compound	system	theory	remark	reacting H-C distance at the transition state [Å]	reacting Co-O distance at the transition state [Å]	reacting O-H distance at the transition state [Å]	smallest of 5 reacting Co–C interatomic distances at the saddle point [Å]	largest of 5 reacting Co–C interatomic distances at the saddle point [Å]
amorphous SiO2 with 4.1 OH per nm²	reaction O-H* + CoCp2 → O-Co(C5H5)* + CpH (CoCp2 = bis(cyclopentadienyl)cobalt) at a full inhibitor layer of acetic acid (bound by AcOH + OH* → C2H3O2* + H2O; 3.4 per nm²), 1.45 nm² cell	r²SCAN+rVV10	an unconfirmed saddle; one patch of a glass that a learned potential made; the slab has a lower form	1.31	3.84	1.37	2.02	2.24